Computed values

Na5LiB6O12 (C2), (11-1) face / r2SCAN meta-GGA / γ_surf: 0.41 J/m2
HfSn2O6 (Pbcn) / r2SCAN+rVV10 / density: 7.83 g/cm3 / energy relative to the most stable decomposition products: 32 meV atom⁻¹ / cohesive energy: 5.97 eV per atom
GaSbS3 (Pnma), (001) face / r2SCAN+rVV10 / ionization energy: 5.81 eV
Zn2MnWS6 (Pc) / r2SCAN+rVV10 / density: 4.72 g/cm3 / energy relative to the most stable decomposition products: 98 meV atom⁻¹ / cohesive energy: 4.17 eV per atom
Mn3N (P-4m2) / r2SCAN meta-GGA / net spin moment: 0.00 μ_B/atom
Pd2Ir2S5 (P1) / r2SCAN+rVV10 / ΔHf: -0.40 eV per atom
CuCoSe2 (P-42m), element: Cu, hole: whole / r2SCAN, with a whole hole / full-core-hole (FCH) Cu 1s photoabsorption cross section at the lowest-energy peak: 0.032 Mb
Rb2PdCr2Te4 (Fmmm) / r2SCAN+rVV10 / largest local moment: 3.53 μ_B / saturation magnetisation μ_0M_s: 0.00 T / energetic preference for ferromagnetism over the lowest-lying alternative ordering: -66 meV per magnetic atom
Bi2Te3 (C2/m) / G₀W₀@HSE06 with spin-orbit coupling / E_inv (G0W0, negative for inverted bands): 0.43 eV / G₀W₀ margin of the topological class: 0.43 eV / lasting inversion energy from one-shot GW: 0.43 eV
InTiWN2 (Amm2) / r2SCAN meta-GGA / ΔHf: -0.91 eV per atom
Ca2YP (P4/nmm) / r2SCAN meta-GGA / largest local moment: 0.04 μ_B / saturation magnetisation μ_0M_s: 0.01 T / abs(P(EF)): 3 %
Sr2Ga2O5 (Pbca) / r2SCANh / calculated band gap: 4.66 eV
MnCo3Ga2 (Cmmm) / r2SCAN meta-GGA / volume: 11.8 Å3/atom
Fr2Nd2MgCdPo6 (P3m1), (11-20) face / r2SCAN+rVV10 / γ_surf: 0.42 J/m2
Tl2Sb2SeS3 (P-1) / vdW-DF-cx / density: 6.44 g/cm3 / energy relative to the most stable decomposition products: 26 meV atom⁻¹
Ba2FeN (I4/mcm) / r2SCAN meta-GGA / net spin moment: 0.00 μ_B/atom